Computed values

N(CH3)2 on Ru/Si-terminated CsCl-type RuSi(110) precovered with 14.4 Si atoms per square nanometre, A = 0.97 nm²
functional: optB88-vdW//rev-vdW-DF2
remark: the same calculation in rev-vdW-DF2 missed its lab check on clean surfaces; the surface itself rearranges
formation energy relative to CH4(g), NH3(g) and H2(g): 0.98 eV
ΔE_ads relative to the clean surface (positive = weaker adsorption): -0.40 eV

2H-tungsten(IV) selenide, selenium-site chlorine next to a selenium vacancy, 2H stacking, experimental cell dimensions, defect charge +1, trigonal C3v configuration
functional: r2SCAN
⟨d(Cl–W)⟩ over 3 W neighbors of the defect Cl: 2.428 Å
net integrated spin magnetization: 0 μB

germanium (Ge), substitutional carbon atom next to a substitutional nitrogen atom, at the measured lattice, charge 0, C3v symmetry, local vibrational mode: the highest of 3, 2-fold degenerate
functional: r2SCAN
remark: the cell may be too small
mode kinetic energy fraction on the defect C: 0.93
kinetic energy fraction of the mode localised on the largest contributor of the 3 Ge neighbours at 2.00 Å from the defect C: 0.02
fraction of the mode's kinetic energy on a Ge atom 2.00 Å from the defect's C atom (2nd largest fraction among 3 such atoms): 0.02
mode KE fraction on one Ge at 2.00 Å from defect C (3rd highest of 3 values): 0.02

the gas-phase ligand exchange NbBr5 + SiH2I2 → NbBr4I + SiH2BrI
functional: ωB97X-D3(BJ)
activation entropy at 298 K and 1 bar relative to the separated reactants on the singlet surface: -188.0 J/(mol K)
ΔZPE‡ (singlet, relative to separated reactants): 2.6 kJ/mol

single hydrogen atom at an oxygen vacancy site in a-SnO2, site-averaged value
functional: r2SCAN
remark: a learned potential made the glass; not checked against measurements
energy change per H on filling the vacancy from H2 gas (negative if energy is released), charge state 0 when empty and +1 when filled, E_F = E_C: -0.75 eV
energy change per H on filling the vacancy from H2 gas (negative if energy is released), charge state +2 when empty and +1 when filled, E_F = E_C: 0.47 eV

clean monoclinic HfO2(-111) slab, surface Hf atom (bonded to 5 O, and to C of the adsorbate; 1.0 Å below the adsorbate-free surface's top heavy atom) beside reacted CF2 (split into CF (on Hf and O) and F (on Hf)), adsorption density 0.76 nm⁻²
functional: r2SCAN+rVV10
remark: other products may be lower
shortest Hf–O bond: 2.01 Å
length of the longest hafnium–oxygen bond: 2.27 Å
Hf(surface)-C(adsorbate) bond distance: 2.30 Å

initially bare Si(111), with adatoms and rest atoms (2×2), after adsorbing 15.6 Cl per nm², removal of one surface atom as SiCl4(g), 1.53 nm² cell
functional: HSE06//r2SCAN+rVV10
remark: not checked against measurements; a rebuilt layer, which a real surface needn't reach; an upper bound
energy required for removal at the least strongly held site found, any ligands being taken from the surface: 0.51 eV

aluminium nitride (AlN), aluminum-site germanium next to nitrogen-site oxygen, charge -1, spin 1/2, about C1 symmetry, nucleus: N with 3 Al at 1.82 to 1.84 Å, 2.33 Å from the atom with the most spin
functional: r2SCAN on HSE06 geometries
remark: this charge is never the stable one; in a test radical the isotropic part was over 25% off the all-electron value
¹⁴N isotropic hyperfine coupling constant: 63.0 MHz
axial part b of the ¹⁴N hyperfine interaction (A∥ = a_iso + 2b): 5.87 MHz

BP (F-43m) with a substitutional selenium concentration of 1.3×10²¹ cm⁻³ (3.12% of the phosphorus sublattice), neutral dopants in a periodic supercell, undoped r2SCAN lattice parameters, without SOC
functional: TASK on r2SCAN geometries
remark: not checked against measurements
folding-corrected band slope dE/dk at the Fermi surface relative to the undoped band's: 0.96
unfolded spectral weight at the Fermi level: 91 %
Se-projected weight of the band at E_F: 4.2 %
wavefunction weight of the undoped band on the replaced atom at k_F: 1.9 %

melt-quenched amorphous InGaZnO4 (quench rate 3 K/ps), 11 O atoms (those within 4 Å of the defect) at an O vacancy (charge 0; the missing O was bonded to 1 In, 1 Ga and 1 Zn; nearest metals Ga at 1.6 Å, Zn at 1.6 Å, In at 1.9 Å, Ga at 3.5 Å and Ga at 3.6 Å)
functional: r2SCAN
remark: not checked against measurements; a learned potential made the glass
average O 1s XPS binding-energy shift (initial-state approximation, referenced to the same atoms without the defect): -0.03 eV

zircon-type hafnium(IV) silicate, silicon on the hafnium site next to silicon on the hafnium site, charge -1, spin 1/2, about C1 symmetry, nucleus: Hf with 8 O at 2.06 to 2.31 Å, 3.19 Å from the atom with the most spin
functional: PBEsol on HSE06 geometries
remark: this charge is never the stable one
spin density integrated over the atom's Voronoi cell: 0.000 electrons

fragmentation of adsorbed SiIOH into OH and SiI adspecies on Si-terminated t-MoSi2(112)
functional: RPBE//rev-vdW-DF2
forward activation barrier from the adsorbed reactant: 0.40 eV